Q: What does r²SCAN give for orthorhombic Ge2RuY3 [Pnma]?
A: The resistivity × mean free path (ρλ) is 45.6 10⁻¹⁶ Ω m², the ρλ along the best axis is 21.1 10⁻¹⁶ Ω m², the resistivity–mean free path product along the least favorable axis is 115.7 10⁻¹⁶ Ω m² and the majority-minus-minority spin polarisation of the current is 0.00 %.

Task: estimate the r²SCAN result for tetragonal AuGe3Na [I4mm].
Answer: ΔE_f -0.08 eV/atom

Q: What does r2SCAN+rVV10 give for TbNiIn2 [Cmcm]?
A: The shear elastic modulus is 47 GPa and the Young's modulus is 121 GPa.

Task: estimate the r²SCAN result for triclinic Ag5AuCd4 [P-1].
Answer: r2SCAN-calculated λ × mean-squared phonon energy 33 meV² and ω_log (r2SCAN) 8.8 meV

Task: estimate the r²SCAN result for a (11-20)-oriented surface of hexagonal CoFe4Th [P-6m2].
Answer: vacuum work function 3.81 eV

Q: What does Meep, on r2SCAN+rVV10 give for monoclinic Co3Se4 (gap: HSE06, wavelength: 365, period: 100, width: 30, height: 150)?
A: The polarization extinction ratio (PER) of the wire grid at 365 nm is 22.4 dB and the WGP transmission T (λ = 365 nm) is 65 %.

Task: estimate the r²SCAN result for cubic Ir3Sn7 [Im-3m].
Answer: shear elastic modulus 73 GPa and Young's modulus 185 GPa

Task: estimate the r2SCAN+U result for brannerite-type CuV2O6 [C2/m].
Answer: mass density 4.39 g cm⁻³ and energy above the convex hull of competing phases 1 meV/atom

Q: What does r2SCAN+rVV10 give for monoclinic AgBSe2 [C2]?
A: The calculated bandgap is 1.98 eV.

Task: estimate the r2SCAN+DMFT at 600 K with a fixed double counting result for tetragonal Fe5Ga3Ge2 [P4/mmm] (double counting: fixed, bands: r2scan, kelvin: 600, wavelength: 5000).
Answer: calculated paramagnetic-state gap in the dynamical mean-field theory calculation of optical properties 0.0 eV, 5000 nm optical reflectivity within DMFT 83 %, DMFT-calculated linear absorption coefficient for 5000 nm light 26.8 per μm, DMFT optical conductivity integrated up to 0.5 eV, normalized to the band-structure value 53 %, flat-surface solar absorptivity calculated by DMFT 41.4 % and daylight transmittance of a 10 nm film of the metal from dynamical mean-field theory 22 %

Task: estimate the r²SCAN result for orthorhombic Ag2Er3Ga9 [Immm] (remark: 4f moments left out).
Answer: net magnetic moment μ 0.00 μB per atom

Task: estimate the r2SCAN+U result for rhombohedral As6Mn2NiO24V3 [R3].
Answer: maximum atomic magnetic moment μ_max 4.32 μ_B, magnetization 0.07 T and E(lowest non-FM order) − E(FM) -4 meV per magnetic atom